DFT results

FeCoSi [#62] / PBEsol+DMFT / calculated band gap 0.0 eV
ZrHfSnSe<sub>6</sub> [#156], using the ZrTiSnSe<sub>6</sub> cell parameters / HSE12 / calculated band gap 1.0 eV
hexagonal Co<sub>3</sub>HoB<sub>2</sub> [P6/mmm] / DFT-HSE06 / calculated band gap 0.0 eV
W<sub>2</sub>MoCo<sub>3</sub> [#25], at a pressure of 3 GPa / DFT-r2SCAN / calculated band gap 0.0 eV
LaNiBi<sub>2</sub> [#129], using the LaNiSb<sub>2</sub> cell parameters / rMS-RPBEl / calculated band gap 0.0 eV
Hf2IrSi2 [P4/mbm] / DFT-HSE06 / calculated band gap 0.0 eV
ordered Rb<sub>2</sub>MgSn<sub>0.5</sub>Si<sub>0.5</sub> [#38] / LDA (VWN) / calculated band gap 0.0 eV
MgCd<sub>2</sub>Cl<sub>6</sub> [#12] / DFT-HSE06 / calculated band gap 5.2 eV
Cd<sub>3</sub>SnTe<sub>3</sub>S [#8] / DFT-PBEsol / calculated band gap 0.4 eV
In<sub>5</sub>GaSe<sub>6</sub> [#8], biaxial ε<sub>∥</sub> = +1%, (001) plane / HSE06+D3 / calculated band gap 1.1 eV
CsK2Au3C6 [C2/m] / r2SCAN+rVV10 / calculated band gap 2.2 eV
Au<sub>4</sub>MnS<sub>4</sub> [#121] / PBEsol+SOC / calculated band gap 0.0 eV
CaAgTeBr [R-3m] / HSE06+D3 / calculated band gap 2.6 eV
ScCr<sub>2</sub>Ge<sub>2</sub> [#139], biaxial ε<sub>∥</sub> = -1%, (001) plane / PBEsol+DMFT / calculated band gap 0.0 eV
La<sub>6</sub>GeTe<sub>3</sub>S<sub>2</sub> [#12], uniaxial [010] strain of +2.4% / DFT-PBEsol / calculated band gap 0.0 eV
C<sub>18</sub>H<sub>10</sub>Cl<sub>2</sub>Bi<sub>2</sub> [#14] / HSE06+D3 / calculated band gap 3.5 eV